{"compound": "Rh(CH2CHCH2)(CO)2 adsorbate on the RhAl(110) slab with mixed Al–Rh termination and a pre-existing adlayer of 2.0 CH3CH(CH2)CH3 units per nm²", "system": "cell cross-section 1.01 nm^2", "method": "rev-vdW-DF2", "remark": "the layer rearranges into a higher form than its reference, and a lower one may exist", "d_min(Rh–Al), adsorbate Rh to surface Al [Å]": 2.37, "minimum Rh-Rh bond length between adsorbate and surface [Å]": 2.78, "d_min(C–Rh), adsorbate C to surface Rh [Å]": 2.04, "maximum Rh–C bond distance in the adsorbate [Å]": 2.42, "length of the longest C-C bond within the adsorbed species [Å]": 1.48, "C-O bond length of the adsorbed species [Å]": 1.18}